crystal & symmetry & case & method & remark & result \\
\hline
am-InGaZnO$_{4}$ & - & O atom (neighbours Ga at 1.84 Å (which has 4 O), Ga at 1.93 Å (4 O), Zn at 2.11 Å (5 O), In at 2.39 Å (4 O); 2.43 Å from the defect) at an O vacancy holding one H (charge +1; as H on metal; the missing O was bonded to 3 In and 1 Ga; nearest metals In at 1.9 Å, In at 2.1 Å, Ga at 2.4 Å, In at 2.4 Å and Ga at 3.3 Å) & HSE06 ΔSCF on r²SCAN geometries & not checked against measurements; a learned potential made the glass; includes a lasting rearrangement of the glass; without the cell's charged background, about 0.2 eV higher per unit of positive charge & O 1s binding energy relative to the average for oxygen in the defect-free film 0.52 eV \\
alpha-quartz SiO2 & P3221 & Mg on Si's site next to interstitial H, charge -1, atom: O with 1 Si at 1.56 Å and 1 Mg at 1.84 Å, 1.8 Å from the defect & r²SCAN ΔSCF & such values missed their lab check & O 1s core-level shift (CLS) referenced to the ideal bulk crystal -3.26 eV; initial-state contribution to the O 1s core-level shift relative to the perfect crystal -3.02 eV; final-state contribution to the O 1s core-level shift relative to the perfect crystal -0.24 eV \\